Computed values

ordered Sn0.5GeSi1.5N4 (#6), C_N (site 2 of 8), dopant: C, 12.5% | PBEsol (remark: doubtful) | net spin moment of the cell: 0.084 μB | largest spin moment on one atom: 0.026 μB
C, B substituting for C in a sheet, 3.12% B | r²SCAN (remark: doubtful) | net spin moment of the cell: 0.500 μB | largest spin moment on one atom: 0.038 μB
ordered In0.5Ga0.5N (#115), Vac_In^{0}, -0.5% biaxial strain in the (001) plane of the ordered structure, 32-atom supercell | PBEsol | net spin moment of the cell: 3 μB | largest spin moment on one atom: 0.457 μB
alpha-silicon nitride, S_N (site 1 of 4), substituted fraction x = 1/16 | PBE+D3 | net spin moment of the cell: 1 μB | largest spin moment on one atom: 0.320 μB
AlIn2O6Sc (#146), Ti_Sc, substituted fraction x = 1/4 | PBEsol (remark: doubtful) | net spin moment of the cell: 0.481 μB | largest spin moment on one atom: 0.323 μB
beta-yttrium pyrosilicate (#12), Al_Si, substituted fraction x = 1/6 | PBEsol | net spin moment of the cell: 1 μB | largest spin moment on one atom: 0.316 μB
calcite-type aluminum orthoborate, Si_Al, substituted fraction x = 1/8 | r²SCAN | net spin moment of the cell: 1 μB | largest spin moment on one atom: 0.298 μB
CdO3Zn2 (#186), Vac_Cd^{0}, supercell of 36 atoms | PBEsol (remark: doubtful: the moment doesn't fit the electron count, so bands are partly filled on this k-mesh) | net spin moment of the cell: 0.943 μB | largest spin moment on one atom: 0.169 μB
C2CoN2S2 (#12), C_S^{0}, supercell of 28 atoms | rVV10 | net spin moment of the cell: 4 μB | largest spin moment on one atom: 1.272 μB
ZrBr3 (P63/mcm), Ti substituting for Zr, 1 in 6 | SCAN | net spin moment of the cell: 0.731 μB | largest spin moment on one atom: 0.768 μB
wurtzite boron arsenide (#186), Vac_As^{0}, supercell of 36 atoms | PBEsol (remark: doubtful: the moment doesn't fit the electron count, so bands are partly filled on this k-mesh) | net spin moment of the cell: 0.564 μB | largest spin moment on one atom: 0.149 μB
zinc silicate-II, Vac_Si^{0}, supercell of 28 atoms | PBE | net spin moment of the cell: 4 μB | largest spin moment on one atom: 0.840 μB
ordered In0.5Al0.5P0.75As0.25 (#1), Vac_Al^{0} (next to 4 P), +0.5% biaxial strain in the (001) plane of the ordered structure, 32-atom supercell | PBEsol+D3(BJ) (remark: doubtful) | net spin moment of the cell: 0.002 μB | largest spin moment on one atom: 0.001 μB
Cs2ReCl6 (cesium hexachlororhenate) (#225), Vac_Cs^{0}, supercell of 36 atoms | PBE | net spin moment of the cell: 11 μB | largest spin moment on one atom: 2.131 μB
ZrO2 (Pca21), N substituting for O (3-fold site), 12.5% N | PBE | net spin moment of the cell: 1 μB | largest spin moment on one atom: 0.270 μB
Ge3Si3N8 (P-6), neutral N vacancy (next to 2 Ge and 1 Si), 28-atom cell | PBEsol (remark: doubtful) | net spin moment of the cell: 0.333 μB | largest spin moment on one atom: 0.031 μB
HfZr2TiO8 (Pm), neutral Zr vacancy (site 2 of 2), 24-atom cell | PBEsol (remark: doubtful: the moment doesn't fit the electron count, so bands are partly filled on this k-mesh) | net spin moment of the cell: 1.349 μB | largest spin moment on one atom: 0.314 μB
AsMgNa (#129), As_i^{0}, supercell of 48 atoms | r2SCAN+D3(BJ) | net spin moment of the cell: 1 μB | largest spin moment on one atom: 0.158 μB
MgSiO3 (magnesium metasilicate) (#12), Al_Si, dopant: Al, 16.7% | PBE | net spin moment of the cell: 1 μB | largest spin moment on one atom: 0.440 μB
PbCl2 (lead(II) chloride) (#225), Cu_i^{0}, supercell of 24 atoms | r²SCAN | net spin moment of the cell: 0.999 μB | largest spin moment on one atom: 0.241 μB
AlBN2 (#156), Vac_Al^{0}, 36-atom supercell at -1% (0001) epitaxial strain | LDA | net spin moment of the cell: 1.074 μB | largest spin moment on one atom: 0.306 μB
ordered BiSbSe0.5Te2.5 (#8), Vac_Bi^{0} (site 1 of 2), supercell of 30 atoms | LDA (remark: doubtful) | net spin moment of the cell: 0.001 μB | largest spin moment on one atom: 0.000 μB
sulvanite-type copper niobium sulfide, Vac_Nb^{0}, supercell of 32 atoms | optB88-vdW | net spin moment of the cell: 0.998 μB | largest spin moment on one atom: 0.163 μB
CaMgH4 (P21/m), neutral H vacancy (site 3 of 4), 24-atom cell | LDA (remark: doubtful: a missing or small moment may come from starting with too little spin, or none) | net spin moment of the cell: 0.000 μB | largest spin moment on one atom: 0.000 μB